Within r2SCAN meta-GGA, Ti5Co4Ga in #123 is found to have a shear modulus of 80.0 GPa, a Young's modulus of 204 GPa, a Poisson ratio of 0.28, a density of 6.55 g/cm³, a hydrostatic bulk modulus of 153 GPa and a universal anisotropy index of 0.21.